Simulation summary

hydroxylated α-cristobalite SiO₂(101) (single silanols, 4.9 OH/nm²), O atom (in a molecule with no bond to the surface; bonded to H and C; accepting an H bond from O, donating an H bond to O; one of 2 alike) of intact adsorbed ethylene glycol, coverage 0.61 per nm² | r²SCAN on r²SCAN+rVV10 geometries | atoms-in-molecules (AIM) charge on O in the ground state: -1.23 e | Bader charge on core-ionised O, counting the hole's positive charge: -0.73 e | adsorbate's uptake of Bader electrons in response to core ionisation (overstates the charge transfer): 0.11 | range of initial-state O 1s core-level shifts among like atoms (max − min): 0.10 eV
monoclinic HfO₂ in #14, (S_O + S_O) complex, charge 0, on the O site with 3 Hf at 2.04 to 2.14 Å | DFT-r2SCAN | Bader charge of one O atom 4.0 Å from the defect center: -1.35 e | Bader charge of one O atom 4.1 Å from the defect center: -1.35 e | Bader charge of one Hf atom 4.7 Å from the defect center: 2.65 e | Bader charge of one O atom 5.8 Å from the defect center: -1.34 e
OH-terminated m-ZrO₂(1̄11) (4.5 bridging OH nm⁻²), surface O atom (bonded to 3 Zr, and to Ti of the adsorbate; 1.0 Å below the adsorbate-free surface's top heavy atom) beside the adsorbed product of the step O-H* + Ti(NMe2)4 → O-Ti(NMe2)3* + HNMe2, coverage 0.75 per nm² | r²SCAN on r²SCAN+rVV10 geometries (remark: the product may have lower forms) | atoms-in-molecules (AIM) charge on O in the ground state: -1.34 e | Bader charge on core-ionised O, counting the hole's positive charge: -0.84 e
α-Al₂O₃, (F_O + La_Al) complex, charge -1 | DFT-r2SCAN | Bader charge of one O atom 2.8 Å from the defect center: -1.59 e | Bader charge of one O atom 2.9 Å from the defect center: -1.66 e | Bader charge of one Al atom 2.9 Å from the defect center: 2.52 e | Bader charge of one O atom 3.0 Å from the defect center: -1.69 e | Bader charge of one O atom 3.1 Å from the defect center: -1.67 e | Bader charge of one O atom 3.2 Å from the defect center: -1.59 e